Simulation summary

formula	symmetry	system	theory	remark	result
TiSi3C4	Amm2	+2% biaxial strain in the (001) plane, other dimensions held	DFT-HSE06	-	theoretical smallest direct gap 2.601 eV
CaZn2P	Cm	-	DFT-r2SCAN	doubtful; without LO-TO splitting	highest zone-center phonon frequency 301 cm-1
AgCuF6	R-3	+2.4% biaxial strain in the (11-20) plane	r²SCAN+D4	-	volume 12.6 Å³/atom
Nb6RhAu	Pm-3	-	DFT-r2SCAN	-	volume 17.4 Å³/atom